Within rev-vdW-DF2, the reaction Ru(tmm)(CO)3* → Ru(tmm)(CO)2* + CO* on Ru(10-15) precovered with 2.4 tmm per nm² (1.69 nm² cell, tmm: trimethylenemethane) (remark: this method missed its lab check on clean surfaces' barriers; the clean surface's value is doubtful) is found to have a transition-state energy relative to that on the clean surface, both referenced to the gas phase of 1.40 eV. a 180°-rotated stack of CdI2-type monolayer ZnCl2 on monolayer PtS2 with AbC AcB registry (stacking listed bottom to top, anions in uppercase, layers strained to a common in-plane lattice constant) was studied in HSE06 on r2SCAN+rVV10 geometries (remark: not checked against measurements), where its valence band edge vs. the vacuum level above the top surface (at 0.50 of the way along Γ→K) equals -6.879 eV, its share of the VBM partial charge density in layer 1 from the bottom equals 98 %, its share of the VBM partial charge density in layer 2 from the bottom equals 2 %, its conduction-band minimum E_CBM at fractional position 0.46 along Γ→M, with the vacuum level above set to zero equals -4.207 eV, its wavefunction weight on layer 1 from the bottom at the conduction band edge Ec equals 99 % and its wavefunction weight on layer 2 from the bottom at the conduction band edge Ec equals 1 %. Within r2SCAN+rVV10, polar o-HfO2 with 6.25% of the cations replaced by Y and 1.56% of the O sites left vacant as compensation (Hf30Y2O63 SQS (one configuration), (111) film strained biaxially by -1%, collective polarization reversal with role reversal of polar and spacer layers) (remark: not checked against measurements) is found to have an energy barrier to polarisation reversal, ΔEb of 66.3 meV per formula unit, a total energy change on polarization reversal with the dopant configuration frozen of 17.3 meV per formula unit, a half the switched polarization along c of 51.4 μC/cm² and a spontaneous polarization Ps perpendicular to the film plane of 30.3 μC/cm². Within LAK on r2SCAN geometries, Ge:Cd (Fd-3m, [Cd] = 6.8×10²⁰ cm⁻³, 1.56% of Ge sites) (neutral dopants arranged periodically, fixed undoped r2SCAN cell, without spin-orbit interaction, Ec evaluated at L) (remark: not checked against measurements) is found to have a dopant-induced shift of the lowest CBM sublevel of 0.041 eV, a spectral weight (split conduction band edge, lowest level) of 82 %, a ΔEC on doping, 2nd-lowest sublevel of the split edge of 0.281 eV and an unfolded spectral weight of the second-lowest component of the split conduction band minimum of 11 %. Osmium diffusion by exchange with a vacancy in titanium disilicide (TiSi2) (Fddd) (Ti-site substitutional–vacancy pair, vacancy also on the Ti site, a shortest and c longest axis) was studied in DFT (r2SCAN) (remark: not checked against measurements; activation energies built on it missed their lab check), where its activation energy for migration in the [011] direction equals 4.50 eV, its upper bound on the barrier to 3D long-range migration, Em equals 4.63 eV and its highest transition-state energy among the impurity hops, referenced to the ground-state impurity–vacancy complex equals 4.50 eV. isolated Co(ads) at step B (triangular microfacet) of Pd(111) was studied in transition-state theory on RPBE with PBEsol's prefactor (remark: the same calculation in r2SCAN+rVV10 missed its lab check on barriers; the adatom is metastable, as it's lower once it enters or rearranges the surface; the slab's magnetism may be an artefact; only a scale, as the barrier is under 3 kT), where its per-path rate constant for adatom hopping on the terrace at 250 °C equals 1.7e+11 s⁻¹ and its per-path rate constant for adatom hopping on the terrace at 400 °C equals 3.2e+11 s⁻¹. Nickel-vacancy-assisted migration of nickel-site gold in nickel (Ni) (path: the lowest for long-range travel) was studied in DFT-PBEsol, where its migration barrier equals 1.24 eV. An N atom (bonded to 2 C and Sn; one of 2 alike) of intact adsorbed Sn(NMe2)4 on clean (10-10)-oriented GaN surface (adsorbed at an areal density of 1.01/nm²) was studied in r2SCAN+rVV10, where its shortest N-C bond distance equals 1.44 Å, its max. N-C bond distance equals 1.45 Å, its N–Sn bond length equals 2.04 Å and its height relative to the topmost heavy atom of the surface before adsorption equals 3.6 Å. Nickel diffusion by exchange with a vacancy in niobium nitride (NbN) (P-6m2) (at a N lattice site with a paired N vacancy, rich limits bounded by the pure elements or by spontaneously forming vacancies, no competing compounds included) was studied in PBEsol on r2SCAN geometries (remark: the same calculation in r2SCAN missed its lab check; diffusion in real samples may be far faster), where its Nb-rich activation energy for diffusion via equilibrium vacancies equals 3.65 eV and its N-rich activation energy for diffusion via equilibrium vacancies equals 6.32 eV. N on O's site next to N on O's site in rhombohedral LaAlO3 (R-3c) (charge +4, C1 symmetry, local vibrational mode: the only one, mainly a stretch of N-N) was studied in HSE06 at r2SCAN's lattice (remark: its lab check passed, but had no case like this; the structure may be metastable in r2SCAN), where its harmonic frequency equals 2402 1/cm. A carbon interstitial in gallium arsenide (GaAs) (spin state with total moment 2 μB for defect charge 0 and 1 μB for defect charge -1) was studied in DFT (r2SCAN) (remark: the spin is unsure; one vibration describes it poorly; such values missed their lab check), where its Huang–Rhys factor on the q = 0 potential energy surface, starting from the q = -1 structure equals 42, its effective vibrational energy ħΩ of the charge 0 state along the 0/-1 configuration coordinate equals 8 meV, its Huang–Rhys factor on the q = -1 potential energy surface, starting from the q = 0 structure equals 29, its effective vibrational energy ħΩ of the charge -1 state along the 0/-1 configuration coordinate equals 15 meV and its emission FWHM at 0 K for hole capture in charge state -1 equals 0.13 eV. Within HSE06 on r2SCAN geometries, an O atom (bonded to 2 In and 2 Zn; 2.95 Å from the defect) at interstitial H (charge -1; as H on metal; nearest metals Zn at 1.7 Å, In at 1.9 Å, In at 2.7 Å, In at 3.1 Å and In at 3.2 Å) in amorphous In-Zn mixed oxide with a molar In-to-Zn ratio of 2:1 (remark: such values missed their lab check; a learned potential made the glass; usually not the lowest form at this charge) is found to have a ¹⁷O quadrupole coupling constant (C_Q) of 3.32 MHz. Within RPBE on rescaled r2SCAN geometries, a free-standing 0.63 nm diameter [001] nanowire of diplatinum silicide (Pt2Si) (I4/mmm) (Pt8Si4 per period, 12 atoms in total) (remark: this method missed its lab check on elements' work functions) is found to have a work function of 4.89 eV. An O atom (bonded to 3 In and 1 Ga; 2.47 Å from the defect) at interstitial H (charge -1; as H on metal; nearest metals In at 1.8 Å, In at 2.0 Å, In at 2.1 Å, Ga at 3.2 Å and In at 3.5 Å) in amorphous In-Ga mixed oxide with a molar In-to-Ga ratio of 2:1 was studied in HSE06 on r2SCAN geometries (remark: such values missed their lab check; a learned potential made the glass; usually not the lowest form at this charge), where its ¹⁷O quadrupole coupling constant (C_Q) equals -1.61 MHz. Within rev-vdW-DF2, the band of the skeletal bend at C bonded to three C and Ru (the higher in wavenumber of 2 such; 2 modes per cell) at the reacting site after the step Ru(EtCp)2 → C14H17Ru* + H* (Ru(EtCp)2 dissociates at a C-H bond of an ethyl's CH3) on bare Ir(111) (1.0 nm² cell) (remark: not checked against measurements; the product may have lower forms) is found to have an IR intensity per cell with the field normal to the surface of 0.3 km/mol. Within RPBE on r2SCAN geometries, platinum diffusion by exchange with a vacancy in diniobium nitride (Nb2N) (P-31m) (substitutional on the Nb site, paired with V_Nb) (remark: the same calculation in r2SCAN missed its lab check) is found to have an activation energy of diffusion at a fixed vacancy concentration of 2.68 eV. An O atom (bonded to 1 In, 2 Ga and 1 Zn; 2.39 Å from the defect) at interstitial H (charge -1; as a hydroxyl; nearest metals Ga at 2.4 Å, Ga at 2.7 Å, Ga at 2.7 Å, In at 2.7 Å and In at 2.8 Å) in amorphous 1:3:2 indium-gallium-zinc oxide was studied in HSE06 on r2SCAN geometries (remark: such values missed their lab check; a learned potential made the glass; metals trap two of the electrons, and in HSE06 such forms are almost never as stable as charge +1), where its ¹⁷O quadrupole coupling constant (C_Q) equals -1.96 MHz. CH3OH(ads) → CH2OH(ads) + H(ads) on Mo(321) at a C6H6 precoverage of 1.2 nm⁻² (supercell area of 1.67 nm²) was studied in optB88-vdW//rev-vdW-DF2 (remark: the same calculation in rev-vdW-DF2 missed its lab check on clean surfaces' barriers), where its forward barrier Ea,fwd, referenced to the adsorbed reactant equals 0.74 eV and its reverse activation energy relative to the separately adsorbed products equals 1.30 eV. gaseous MoO2Cl2(thf) (name: dichlorodioxo(tetrahydrofuran)molybdenum) was studied in ωB97X-D3(BJ), where its vibrational zero-point energy equals 3.537 eV. Within RPBE//rev-vdW-DF2, the reaction AlH3(N(CH3)3)* → AlH3* + N(CH3)3* on Al-terminated Al3Ta(110) precovered with 7.2 Cl per nm² (supercell area of 1.4 nm²) (remark: the layer has a lower arrangement that the search missed; the surface itself rearranges; may include a further rebuilding of the surface; further bonds break past the saddle) is found to have an apparent activation barrier, referenced to the gas-phase reactant of 0.66 eV and a transition-state energy relative to that on the clean surface, both referenced to the gas phase of 0.96 eV. The etch step (*O)SiF3 + HCOOH(g) → *OH + SiF3(OCHO)(g) (HCOOH breaking the last Si-O back bond; once the site has reacted with 2 HF) on α-cristobalite SiO2(101) with 4.9 single silanols per nm² (1.63 nm² cell) was studied in r2SCAN+rVV10, where its outward dipole difference per cell, μ_final − μ_initial, between the surfaces after and before the step, with any gaseous product desorbed equals 0.26 e Å. AlH2[MeC(NMe)2] on NiAl(110) with Al/Ni termination (Me-amd: N,N'-dimethylacetamidinate) was studied in detailed balance with unit sticking on r2SCAN+rVV10//rev-vdW-DF2 (remark: the same calculation in rev-vdW-DF2 missed its lab check on binding energies), where its log10 k_des (s⁻¹) at 400 °C equals -2.0. Within HSE06 ΔSCF on r2SCAN geometries, a defect pair of the oxygen self-interstitial and titanium substituting for zirconium in monoclinic zirconia (P21/c) (charge -2, atom: Zr with 8 O at 2.07 to 2.40 Å, 2.1 Å from the defect) (remark: such values missed their lab check, which had only other elements) is found to have a Zr 3d core-level shift (CLS) referenced to the ideal bulk crystal of -0.61 eV. Scandium diffusion by exchange with a vacancy in molybdenum disilicide (MoSi2) (I4/mmm) (substitutional on the Mo site, paired with V_Mo) was studied in RPBE on r2SCAN geometries (remark: the same calculation in r2SCAN missed its lab check; may not be converged with the cell's size; an upper bound), where its activation energy of diffusion at a fixed vacancy concentration equals 5.62 eV. Within DFT (r2SCAN), a defect pair of a hydrogen interstitial and a tin monovacancy in tetragonal tin monoxide (charge -1, C1 but nearly Cs symmetry, local vibrational mode: the 3rd highest of 3, a bend or wag of H across its bond to O) is found to have a change in harmonic wavenumber upon deuteration at the defect's H site of -173.7 1/cm, a ratio of harmonic wavenumbers before and after replacing the H atom in the defect with deuterium of 1.313 and a ¹⁶O → ¹⁸O isotope shift of the harmonic frequency for an O atom 0.97 Å from the defect H atom of -2.6 1/cm. The reaction La-O + H2 → La-H + H-O of one molecule with one La-O bond in non-crystalline La2Si2O7 (at one 2.53 Å bond picked as typical, with the attacked La bonded to 8 O, and the leaving O to 4 La at angles of 93°, 103° and 111° to the bond, with the molecule beside it, before it reacts) was studied in r2SCAN+rVV10 (remark: a learned potential made the glass; other bonds change too), where its atoms-in-molecules (AIM) charge on the La undergoing attack equals 2.21 e, its net Bader charge on the departing O equals -1.33 e, its Bader charge of the molecule's attacking hydrogen equals 0.00 e and its atoms-in-molecules (AIM) net charge of the transferred hydrogen equals -0.02 e. A C atom (bonded to H, 2 C and Co; one of 5 alike) of intact adsorbed CoCp(CO)2 on clean Ge(100)-p(2×2) with buckled dimers (adsorbed at an areal density of 0.78/nm²) was studied in r2SCAN+rVV10, where its C–H bond length equals 1.08 Å, its shortest C–C bond length equals 1.42 Å, its d_max(C–C) equals 1.44 Å, its C–Co bond length equals 2.06 Å and its height relative to the topmost heavy atom of the surface before adsorption equals 1.8 Å. InAlP2 (P-4m2) with Si on 12.5% of the In sites (1.4×10²¹ cm⁻³) (ordered alloy, periodic array of neutral dopants, at the undoped r2SCAN lattice, no spin-orbit coupling) was studied in HSE06 on r2SCAN geometries (remark: not checked against measurements), where its Fermi level relative to the conduction band minimum in the rigid-band model of the undoped host with the same number of electrons equals 0.415 eV and its density of states at the Fermi energy for a rigid-band model of the pristine host with equal electron density equals 6.9e+21 per eV per cm³. Within hybrid DFT (HSE06), H_i near the a-Y2O3/a-SiO2 interface (on the a-Y2O3 side, 3.8 Å from interface 1, bonds: 1 O at charge +2, 3 Y at charge -1) (remark: one site in one model; includes a wider rearrangement of the stack; the H stays a proton, with its electrons on the stack's own atoms; not converged with the cell's size; its depth differs with its charge; this method missed its lab check) is found to have a U_eff (q = 0) of -1.78 eV. Within DFT (r2SCAN), a phosphorus interstitial in 4H-silicon carbide (P63mc) (remark: the guest may have taken a host atom's site) is found to have a net atomic charge of P from Bader analysis, defect charge state +5 of 2.48 e. Within LAK on r2SCAN geometries, an O atom (bonded to 3 Ga; 3.73 Å from the defect) at an O vacancy with one H 2.2 Å away (charge -1; as H on metal; the missing O was bonded to 3 Ga; the metals nearest to the vacant site are Ga at 1.5 Å, Ga at 1.6 Å, Ga at 2.2 Å, In at 3.2 Å and Ga at 3.4 Å) in amorphous In-Ga mixed oxide with a molar In-to-Ga ratio of 1:5 (remark: such values missed their lab check; a learned potential made the glass; metals trap two of the electrons, and in HSE06 such forms are almost never as stable as charge +1) is found to have a ¹⁷O quadrupole coupling constant (C_Q) of -3.73 MHz. Lithium substituting for aluminum in luzonite-type Ga3AlAs4 (atomically ordered alloy) was studied in hybrid DFT (HSE06) (remark: a further charge may be stable), where its highest thermodynamically stable charge state equals 0.00 e and its lowest stable defect charge state equals -2 e.